Simulation summary

Formula & Symmetry & Case & Functional & Remark & E$_{surf}$ [J/m2] \\
\hline
Ta$_{4}$W$_{5}$ & P$\bar{3}$m1 & (10$\bar{1}$0) surface plane, 3.9 Å thick & PET-OMAD-S (machine-learned potential) & - & 3.34 \\
MgTi$_{5}$N$_{6}$ & C2/m & (010) surface plane, 4.5 Å thick & HSE12s & doubtful: it includes the strain energy of another functional's geometry & 3.78 \\